Formula, Symmetry, Case, Functional, Result
trigonal GaAs3O6, "P31c, trigonal", point defect N_O, "the study of a defect (r2SCAN+rVV10, against HSE06's band edges, with one trapped carrier's self-interaction removed)", E_f(defect) at EF = (EV + EC)/2 for the most favorable chemical potentials 2.23 eV
(11-20) trigonal Rh3CuGa6 surface, "P3m1, trigonal", -, DFT (r2SCAN), work function 4.75 eV
triclinic B5C2N5, "P-1, triclinic", -, "the study of doping limits (r2SCAN+rVV10, against HSE06's band edges)", p-type Fermi-level pinning energy above the valence-band maximum -1.46 eV; n-type Fermi-level pinning position below the conduction band edge -0.75 eV; larger of the doping-limit offsets EC − E_lim(n) and E_lim(p) − EV -0.75 eV
orthorhombic InAlO3, "Pnma, orthorhombic", -, DFT (r2SCAN), theoretical minimum direct energy gap 3.40 eV